First-principles data

[DFT (HSE06)] rutile cobalt fluoride, start: HSE06: HSE06 generalized Kohn–Sham gap underlying the G₀W₀ calculation = 5.02 eV
[DFT (HSE06)] rhombohedral NaVF3 in R3c, start: HSE06: HSE06 generalized Kohn–Sham gap underlying the G₀W₀ calculation = 3.46 eV
[DFT (HSE06)] RbLiMnO2 in Amm2: HSE06 generalized Kohn–Sham gap underlying the G₀W₀ calculation = 2.02 eV
[DFT (HSE06)] NaNiF3 in Cmcm: HSE06 generalized Kohn–Sham gap underlying the G₀W₀ calculation = 6.32 eV
[DFT (HSE06)] Fe2CrO4 in Imma, start: HSE06: HSE06 generalized Kohn–Sham gap underlying the G₀W₀ calculation = 1.54 eV
[DFT (HSE06)] rhombohedral CoFe2TiO6 in R3, start: HSE06: HSE06 generalized Kohn–Sham gap underlying the G₀W₀ calculation = 2.50 eV
[DFT (HSE06)] VF2 in P42/mnm: HSE06 generalized Kohn–Sham gap underlying the G₀W₀ calculation = 3.57 eV
[DFT (HSE06)] B1 manganese monoxide, start: HSE06: HSE06 generalized Kohn–Sham gap underlying the G₀W₀ calculation = 2.92 eV
[DFT (HSE06)] MnV2O4 in I41/a, start: HSE06: HSE06 generalized Kohn–Sham gap underlying the G₀W₀ calculation = 2.81 eV
[DFT (HSE06)] tetragonal CdMnO2 in I-42d, start: HSE06: HSE06 generalized Kohn–Sham gap underlying the G₀W₀ calculation = 1.03 eV
[DFT (HSE06)] α-iron trifluoride: HSE06 generalized Kohn–Sham gap underlying the G₀W₀ calculation = 5.44 eV